Calculated properties

## IrRhIn2 (Fm-3m)
PET-MAD-S 1.6 (machine-learned potential) results
remark: without LO-TO splitting
highest Γ-point phonon frequency: 171 cm^-1